Simulation summary

* BiCa2Rb2Sb (P4mm, tetragonal), +3% strain along [100], no Poisson relaxation: DFT (PBEsol) lowest optical phonon at the zone centre (negative if imaginary) 38.42 cm⁻¹
* AgCuFr2Te4Ti (C222, orthorhombic): PET-MAD-S 1.6+D3(BJ) (machine-learned potential) lowest optical phonon at the zone centre (negative if imaginary) 32.89 cm⁻¹
* AgGaZn5 (P4/mmm, tetragonal): MACE-MPA-0 (machine-learned potential) lowest optical phonon at the zone centre (negative if imaginary) 58.99 cm⁻¹
* Si2TiW2Zr (P4mm, tetragonal): hybrid DFT (HSE06) lowest optical phonon at the zone centre (negative if imaginary) 121.1 cm⁻¹
* Mn2FeZn (P4/mmm): DFT (PBEsol) lowest optical phonon at the zone centre (negative if imaginary) 173.8 cm⁻¹
* GaMgRu (Pmmm, orthorhombic), biaxially strained by +0.8% in the (100) plane: SG4 lowest optical phonon at the zone centre (negative if imaginary) 139.5 cm⁻¹
* Au2Cs2S3SeZr (P1, triclinic): DFT (PBEsol) lowest optical phonon at the zone centre (negative if imaginary) 25.41 cm⁻¹, mean electronic relative permittivity 6.233, long-wavelength refractive index (mean over directions) 2.497
* Cu2GaIr (P4/mmm, tetragonal): hybrid DFT (HSE06) (remark: doubtful: differences from other cells or methods may come from unequal k-meshes, smearings or other settings) lowest optical phonon at the zone centre (negative if imaginary) 139.8 cm⁻¹